DFT results

CoCuAl₂ (P4/mmm, #123), fixed TiCuAl₂ cell by r²SCAN -> mean distance to the nearest neighbour 2.715 Å, mean distance from the Co site to its 12 nearest neighbours 2.735 Å
MgSnAsP (I212121), on the lattice of MgGeAsP by r²SCAN -> mean distance to the nearest neighbour 2.459 Å, mean distance from the Sn site to its 4 nearest neighbours 2.486 Å
Ti₃Sn (Pm3̄m, #221), (001) biaxial strain, ε∥ = +1.6%, ε⊥ = 0 by r²SCAN -> mean distance to the nearest neighbour 2.961 Å, shortest distance from Sn to its first shell of neighbours 2.961 Å, longest distance from Sn to its first shell of neighbours 2.985 Å
MgSr₂Al₇ (P4̄m2, #115), fixed MgLa₂Al₇ cell by r²SCAN -> mean distance to the nearest neighbour 2.771 Å, mean distance from the Sr site to its 16 nearest neighbours 3.471 Å
Li2BaCaAs2 (P-3m1), on the lattice of Li2BaCaP2 by HSE -> mean distance to the nearest neighbour 2.754 Å, mean distance from the As site to its 3 nearest neighbours 2.561 Å
Y₃GaN (Pm3̄m, #221), +1.6% [001] uniaxial strain, lateral dimensions fixed by r²SCAN -> mean distance to the nearest neighbour 2.572 Å, shortest distance from Ga to its first shell of neighbours 3.349 Å, longest distance from Ga to its first shell of neighbours 3.376 Å
ordered Sc₀.₅In₀.₅N (Pmmn, #59), -3% [001] uniaxial strain, lateral dimensions fixed by r²SCAN -> mean distance to the nearest neighbour 2.235 Å, shortest distance from Sc to its first shell of neighbours 2.203 Å, longest distance from Sc to its first shell of neighbours 2.300 Å
Mn₃Pt (Pm3̄m, #221), (110) biaxial strain, ε∥ = +3%, ε⊥ = 0 by GGA-PBEsol (remark: doubtful) -> mean distance to the nearest neighbour 2.540 Å, shortest distance from Mn to its first shell of neighbours 2.540 Å, longest distance from Mn to its first shell of neighbours 2.616 Å
tetragonal SrCuO₂, +6.75% shear, axes [110] and [001] by r²SCAN -> mean distance to the nearest neighbour 2.101 Å, shortest distance from Sr to its first shell of neighbours 2.544 Å, longest distance from Sr to its first shell of neighbours 2.668 Å
TaNb7 (P4/mmm), on the lattice of TaW7 by r²SCAN -> mean distance to the nearest neighbour 2.754 Å, mean distance from the Nb site to its 8 nearest neighbours 2.755 Å
H₄PbNCl₃ (R3, #146), +3.38% shear, axes [11̄00] and [0001] by r²SCAN -> mean distance to the nearest neighbour 1.637 Å, shortest distance from Cl to its first shell of neighbours 2.250 Å, longest distance from Cl to its first shell of neighbours 2.268 Å
nitrogen (N) (P6₃/mmc, #194), +4.5% [112̄0] uniaxial strain, lateral dimensions fixed by HSE06+D3 -> mean distance to the nearest neighbour 1.102 Å, shortest distance from N to its first shell of neighbours 1.102 Å, longest distance from N to its first shell of neighbours 1.102 Å